| Formula | Case | Method | Remark | Harmonic wavenumber (intensity-weighted mean) [cm-1] | Anharmonic wavenumber (Morse estimate) [cm-1] | Harmonic wavenumber with D in place of H [cm-1] |
|---|---|---|---|---|---|---|
| α-cristobalite SiO2(101) with 4.9 single silanols per nm² | band of the symmetric C-H stretch of CH3 bonded to C (2 modes per cell) at the reacting site after the step O-HfCl3* + iPrOH → O-HfCl2(OiPr)* + HCl (earlier: HfCl4 binds at O-H and loses Cl as HCl), 1.6 nm² cell | r²SCAN+rVV10 | such values missed their lab check in r2SCAN+rVV10; the product may have lower forms | 3019 | 2892 | 2169 |